a-InGaZnO₄ (cooling rate 3 K/ps), Ga atom (bonded to 5 O; 3.96 Å from the defect) at an O vacancy holding one H (charge -1; as H on metal; the missing O was bonded to 1 In, 1 Ga and 2 Zn; nearest metals Ga at 1.7 Å, Zn at 1.9 Å, In at 2.4 Å, Zn at 2.5 Å and Ga at 3.5 Å) | LAK on r2SCAN geometries (remark: such values missed their lab check; a learned potential made the glass; it may ionize in a larger cell; metals trap two of the electrons, and in HSE06 such forms are almost never as stable as charge +1) | ⁷¹Ga quadrupolar coupling constant C_Q 15.7 MHz